* Au2PuBr6 in C2/c: r2SCAN+rVV10 band center ε_4p − E$_F$ of occupied Br states -2.52 eV
* RhPd$_9$Pt$_2$ intermetallic in P4/mmm, no. 123: DFT-r2SCAN computed energy band gap 0.0 eV
* sodium actinium tantalum sulfide NaAc$_2$TaS$_6$ in R-3, no. 148: r2SCAN+rVV10 main component V$_{zz}$ of the EFG tensor at Ta 2.74 ×10²¹ V/m², EFG asymmetry parameter η at the Ta site 0.00, Ta NQCC (absolute value) 210 MHz, highest Ta NQR frequency 45.0 MHz, main component V$_{zz}$ of the EFG tensor at S 2.66 ×10²¹ V/m², EFG asymmetry parameter η at the S site 0.92
* sodium lithium neptunium bromide Na$_2$LiNpBr$_6$ in R3, no. 146: DFT-HSE06 computed smallest direct gap 3.76 eV